With r²SCAN+rVV10 with HSE06 band edges, we obtain for orthorhombic BeSiN₂(100) covered by hexagonal WS₂(0001) a VBM of the film relative to the substrate of 1.76 eV and a CBM of the film relative to the substrate of -3.24 eV. With r²SCAN+rVV10 with HSE06 band edges, we obtain for YTaO₄(1̄11) with a Pt(001) overlayer a Schottky barrier height for electrons of 2.66 eV. With DFT-r2SCAN, we obtain for FeGa₃ (P4₂/mnm) a density of 7.08 g/cc, a decomposition energy ΔE_d (compound minus competing phases) of -18 meV atom⁻¹ and a cohesive energy E_c of 3.40 eV atom⁻¹. Calculations on P4/nmm WO3(001) on P4/nmm SnO(001) with r²SCAN+rVV10 with HSE06 band edges yield a VBM of the film relative to the substrate of -2.00 eV and a CBM of the film relative to the substrate of -0.579 eV. Calculations on Ccce AuSn4(010) on Im-3m Mo(100) with r²SCAN+rVV10 yield a work of separation (WoS) of 3.24 J m⁻², a closest atomic contact across the interface of 2.82 Å and a work function difference (film minus the substrate) of 0.270 eV. With a dielectric-dependent hybrid + spin-orbit coupling, we obtain for K0.5Ag0.5NbO3/KNbO3 on KTa0.5Sb0.5O3(001) (remark: this method failed a lab check: barrier for electrons) a CBM of the second layer relative to the first layer of -0.0595 eV. With r²SCAN+rVV10, we obtain for Sr₄As₂O (I4/mmm) a ΔE_f of -1.88 eV atom⁻¹. Calculations on Pb(111) on La2SiO5(100) (X1 oxyorthosilicate structure) with r²SCAN+rVV10 (remark: this method failed a lab check: a work of adhesion's change between two substrates) yield an interfacial cleavage energy of 0.610 J m⁻², a work of adhesion (capped at twice the metal surface energy) of 0.605 J m⁻² and an angle of contact of 72.5 deg. Calculations on a film of CdNi on HfSiO₄ with DFT-r2SCAN (remark: a learned potential made the glass) yield a work function of the metal surface exposed by separating the interface of 3.90 eV and an unrelaxed work of separation of 0.409 J m⁻². With r²SCAN+rVV10, we obtain for cubic GaP(100)/hexagonal GaN(112̄0) a work of separation (WoS) of 1.81 J m⁻², a closest atomic contact across the interface of 1.92 Å and an interface dipole of -0.549 eV. With r²SCAN+rVV10, we obtain for hexagonal Mg(101̄0)/γ′-Cu₃Al(001) a work of separation (WoS) of 2.22 J m⁻², a closest atomic contact across the interface of 2.51 Å and a work function difference (film minus the substrate) of -1.14 eV. Calculations on F-43m GaP(110) on F-43m ScNiBi(110) with r²SCAN+rVV10 with HSE06 band edges yield a VBM of the film relative to the substrate of -1.09 eV and a CBM of the film relative to the substrate of 0.915 eV. With r²SCAN+rVV10, we obtain for orthorhombic AuSn₄(001)/hexagonal La₁₀Si₈O₃(101̄0) a work of separation (WoS) of 1.63 J m⁻², a closest atomic contact across the interface of 2.68 Å and a work function difference (film minus the substrate) of 1.29 eV. With r²SCAN+rVV10, we obtain for a ZrSe₂/Mo₀.₂₅W₀.₇₅S₂ van der Waals heterostructure an E_b of 15.6 meV Å⁻², an interlayer distance of 3.42 Å and an interface dipole of 0.0410 eV. With r²SCAN with HSE06 band edges, we obtain for the interface between Pd and Ga₂AsSb(001) (remark: this method failed a lab check: a barrier's change between two contacts on one III–V crystal; this method failed a lab check: a barrier's change between two nitrides or other such compounds on Si or Ge) a Schottky barrier height for electrons of 0.218 eV and a Schottky barrier height for holes of 0.194 eV. Calculations on a NbN(100) contact to 1L phosphorene with r²SCAN+rVV10 with HSE06 band edges (remark: this method failed a lab check: a barrier's change between two contacts, against spectra) yield a Schottky barrier height for electrons of 0.103 eV and a Schottky barrier height for holes of 1.41 eV.